1. Zr6Zn5Sn (Immm): r2SCAN mean atomic volume 19 Å³/atom